Q: What does r2SCAN+rVV10 give for MgCo₂O₄ (magnesium cobaltite) [Fd3̄m]?
A: The calculated band-gap energy is 1.7 eV.

Task: estimate the PET-OMAD-S (machine-learned potential) result for LuMoN3 [Ama2] (remark: without LO-TO splitting).
Answer: highest Γ-point phonon frequency 868 1/cm

Q: What does PBEsol give for Mg₂CdS₂Te [Cmc2₁] (+4.5% biaxial strain parallel to (001))?
A: The electron effective mass is 0.19 m0.

Q: What does r²SCAN give for ordered MgHf₀.₅Zr₀.₅RhGa [Fmm2]?
A: The D_calc is 7.940 g/cm³, the average nearest-neighbour interatomic distance is 2.731 Å, the cell length a is 9.237 Å, the b is 9.323 Å and the cell length c is 12.89 Å.

Q: What does r²SCAN give for ordered Mg₀.₂₅Cd₀.₂₅Zn₀.₅O [I4̄m2]?
A: The electron effective mass is 0.22 m0.

Q: What does PBEsol give for RhIn2 [Fmmm] (remark: doubtful: it relaxed to a cell whose proportions differ from the given one's by over 8%)?
A: The atomic volume is 21 Å3/atom.

Task: estimate the r2SCAN+SOC result for ZrNbZn6 [Amm2].
Answer: density of electronic states g(E) within roughly 0.4 eV on either side of the Fermi level 0.480 states/eV per atom

Task: estimate the r2SCAN+D3(BJ) result for C6H4N2O [P21/c] (at 1 GPa) (remark: doubtful).
Answer: electron effective mass 5.69 m0

Task: estimate the HSE06+BSE result for ordered K₀.₅Na₀.₅Sr₀.₅Ca₀.₅Cl₃ [R3].
Answer: BSE refractive index at 589 nm 1.770

Task: estimate the PET-OMat-S (machine-learned potential) result for Mo₂In₂C [P6₃/mmc].
Answer: ΔEf 0.0 eV/atom

Task: estimate the r²SCAN result for Sr₆Pt₂Au [P3̄1m].
Answer: cell length a 7.530 Å, cell length c 7.150 Å, D_calc 5.263 g/cm³, average nearest-neighbour interatomic distance 3.030 Å, distance from strontium to the closest atom in its first coordination shell 3.012 Å and longest Sr bond length in the first coordination shell 3.172 Å

Q: What does HSEsol give for Ag₂CoSnS₄ [I4̄]?
A: The total magnetic moment per atom is 0.0 μB per atom.

Q: What does HSEsol give for CdAlSbS [R3m]?
A: The calculated band-gap energy is 0.9 eV.

Task: estimate the PBEsol+D3 result for SnBr₄ (stannic bromide) [C2/c] (at 8 gigapascals).
Answer: hole conductivity effective mass (directional harmonic mean) 0.437 m0

Q: What does LDA give for TaW₇ [P4/mmm] (+2% biaxial strain parallel to (100))?
A: The atomic volume is 16 Å3/atom.

Task: estimate the LDA result for MgSnPSb [I2₁2₁2₁].
Answer: electron effective mass 0.06 m0

Q: What does r2SCAN+D3(BJ) give for BiSbSe2Te [R-3m]?
A: The electron effective mass is 0.13 m0.

Task: estimate the r²SCAN result for Hf₅Os₄Co [P4/mmm] (+1.5% biaxial strain parallel to (001)).
Answer: density of electronic states g(E) within roughly 0.2 eV on either side of the Fermi level 0.297 states/eV per atom

Q: What does HSE06 give for Ba4SiBr4 [C2/m]?
A: The calculated min. direct gap is 0.846 eV.

Q: What does rSCAN give for RbBrCl₂ [R3̄m] (-1% biaxial strain parallel to (0001))?
A: The hole conductivity effective mass (directional harmonic mean) is 2.197 m0.

Q: What does LDA give for HfRu6Sn [P4/mmm] (remark: doubtful: it includes the strain energy of another functional's geometry)?
A: The ΔEf is 0.1 eV/atom.

Q: What does r2SCAN+D3(BJ) give for Hf₂NbTe₆ [P3̄1m] (67% unlike-species pairs, P3̄1m ordering)?
A: The cell length a is 6.681 Å, the cell length c is 6.758 Å, the D_calc is 7.726 g/cm³ and the average nearest-neighbour interatomic distance is 2.834 Å.

Task: estimate the r2SCAN+D3(BJ) result for ZrSn₂S₄Se₂ [C2/m].
Answer: calculated band-gap energy 0.7 eV

Task: estimate the AM05 result for CaLaGaSn [Amm2] (remark: doubtful: it includes the strain energy of another functional's geometry).
Answer: ΔEf -0.6 eV/atom

Task: estimate the SevenNet-0 (machine-learned potential) result for LiNbIrAl [P4̄3m].
Answer: ΔEf -0.4 eV/atom

Task: estimate the HSE06 result for Ni6Ag2SnPb11 [Pm].
Answer: density of electronic states g(E) within roughly 0.4 eV on either side of the Fermi level 0.391 states/eV per atom

Task: estimate the r²SCAN result for Ba₇ScBi₂O₂ [I4/mmm] (in the Ba₇GaBi₂O₂ lattice).
Answer: density of electronic states g(E) within roughly 0.4 eV on either side of the Fermi level 0.864 states/eV per atom

Q: What does HSEsol give for Au4AlGa [Pmc21]?
A: The density of electronic states g(E) within roughly 0.4 eV on either side of the Fermi level is 0.190 states/eV per atom.

Task: estimate the PBEsol+DMFT result for CaCoS₂O₈ [C2/m].
Answer: maximum long-time d-shell magnetic moment in the paramagnetic phase 2.886 μ_B and largest unscreened (instantaneous) d-shell local moment 2.906 μ_B

Q: What does PBEsol+SOC give for CrCu₃ [I4/mmm] (in the CrAl₃ lattice)?
A: The total magnetic moment per atom is 0.0 μB per atom.

Task: estimate the MACE-MPA-0 (machine-learned potential) result for PdAu [R3̄m].
Answer: atomic volume 17 Å3/atom

Task: estimate the MACE-MPA-0 (machine-learned potential) result for Cu10AlPt [P-62m].
Answer: incompressibility 137 GPa